Computed values

rhombohedral ordered ScSe0.5Te0.5 (space group R3m) by r2SCAN meta-GGA => atomic volume 23 Å³ per atom
cubic BaOsO3, P = 16 GPa by DFT-LDA => average DOS within approximately ±0.2 eV of the Fermi level 0.738 states/eV per atom
D022 VNi3 (space group I4/mmm), -0.75% biaxial strain in the (001) plane by r2SCAN meta-GGA => strain perpendicular to the (001) plane 0.819 %
tetragonal EuRhGa (space group P4/nmm) by GGA-PBEsol => elastic modulus C13 38.02 GPa, elastic modulus C33 88.24 GPa, elastic modulus C44 18.91 GPa, maximum spin magnetic moment on a single atom 6.787 Bohr magnetons, Poisson's ratio (Voigt–Reuss–Hill average) 0.293, longitudinal sound velocity v_l (polycrystalline) 3.414 km s⁻¹
rhombohedral ordered Cd0.4Zn0.6Se0.6Te0.4 (space group R3m), under biaxial strain of +0.5% in the (11-20) plane by Stillinger-Weber (force field) => energy difference ΔE with respect to the unstrained lattice 0.429 meV/atom, avg. in-plane stress (+ = tension) 0.512 GPa
orthorhombic MgTiO3 (space group Cmcm), lattice fixed to that of MgGeO3 by r2SCAN meta-GGA => lowest zone-centre optic mode frequency (negative when imaginary) -26.19 cm^-1, mean clamped-ion dielectric constant 5.181, long-wavelength index of refraction (isotropic average) 2.276; vs experiment: unstrained MgTiO3 (geikielite (hexagonal), R-3): refractive index 2.19 (mean index)
hexagonal LiSrP (space group P-6m2) by AM05 => lowest zone-centre optic mode frequency (negative when imaginary) 129.2 cm^-1
hexagonal Sc3Pd2Ga3Si (space group P-62m) by HSE06 hybrid DFT => lowest zone-centre optic mode frequency (negative when imaginary) 103.4 cm^-1